A surface W atom (bonded to 10 W, and to 2 C of the adsorbate; level with the adsorbate-free surface's top heavy atom; one of 2 alike) beside reacted hexafluorobutadiene (split into 3 × F (on W) and C4F3 (on W)) on clean W(110) (surface concentration Γ = 0.88 nm⁻²) was studied in r²SCAN ΔSCF on r²SCAN+rVV10 geometries (remark: its lab check passed, but had no case like this; other products may be lower), where its W 4f7/2 core-level binding energy relative to EF (calibrated against one experimental peak) equals 31.15 eV, its W 4f7/2 relative binding energy (substrate line set to zero) equals -0.24 eV, its initial-state contribution to the W 4f7/2 core-level shift relative to the substrate peak equals -0.15 eV and its final-state relaxation term in BE(W 4f7/2) − BE(substrate W 4f7/2) equals -0.09 eV.